Simulation summary

monoclinic Ca3MgB16 (space group Pm, no. 6) was studied in r²SCAN, where its mean nearest-neighbour (NN) distance of magnesium for a coordination number of 11 equals 2.680 angstrom and its mean nearest-neighbour (NN) distance of calcium for a coordination number of 11 equals 2.726 angstrom.